DFT results

Crystal; Space group; System; Theory; Remark; Result
yttrium tantalate; P4/nbm; -; LAK; -; CBM effective mass 3.26 m₀
NdNiSi3; I4mm; -; HSE06 hybrid DFT; -; "DOS within ~0.2 eV of E_F 0.638 states/eV per atom; spin polarization near the Fermi level 65.42 %; largest on-site spin moment 3.336 μB"
MgCdTe2; Pmn21; -; r2SCAN meta-GGA; -; "a 4.609 Å; cell parameter along the b axis 7.957 Å; cell parameter along the c axis 7.533 Å; mass density 4.712 g cm⁻³; average nearest-neighbor distance 2.808 Å; Cd–neighbour distance averaged over the 4 closest atoms 2.840 Å"
In2 Rh1 Y1; Cmcm; -0.8% (100) biaxial strain; r2SCAN meta-GGA; -; "a 4.423 Å; cell parameter along the b axis 10.09 Å; cell parameter along the c axis 7.703 Å; mass density 8.140 g cm⁻³; average nearest-neighbor distance 2.760 Å; shortest Y–neighbor distance in the first coordination shell 2.835 Å"
Co7 Cu1; Fm-3m; -; HSE06 hybrid DFT; -; magnetic moment per atom 1.78 μB/atom
MgHfNiZn; F-43m; -; r2SCAN meta-GGA; -; "DOS within ~0.2 eV of E_F 0.514 states/eV per atom; mean Fermi speed 4.131 10⁵ m/s; ħω_p (directional average) 4.055 eV; bulk resistivity × MFP, directional mean 14.28 10⁻¹⁶ Ω m²"
Cl2 Cs2 F4 Ti1; C2/m; at a pressure of 2 GPa; HSE06 hybrid DFT; -; computed smallest valence-to-conduction band gap at the same k-point 4.882 eV
NaGdSe2; R-3m; -2.4% biaxial strain in the (0001) plane, other dimensions held; HSE06 hybrid DFT; -; magnetic moment per atom 1.75 μB/atom
O8 Se1 Te3; C2; at a pressure of 4 GPa; PET-MAD-S 1.6 (machine-learned potential); without LO-TO splitting; ω_max(Γ) 813 cm^-1
Ag2 Cu2 S4 Ti1; I-42m; -; MACE-MPA-0 (machine-learned potential); -; compression modulus 54 GPa
gadolinium vanadate; P4/nbm; -3% strain along the [110] axis, no transverse cell relaxation; optB86b-vdW+U+SOC; -; "largest on-site spin moment 6.799 μB; max. abs. orbital moment on a single atom 0.007 μB"
Y6ZnGeN8; P-42m; -; PET-OMAD-S (machine-learned potential); -; volume 16.2 Å³/atom